DFT results

ordered Hf$_{0.5}$Zr$_{0.5}$V$_{2}$ (F$\bar{4}$3m) was studied in DFT-PBEsol, where its cell volume per atom equals 16 Å³ per atom.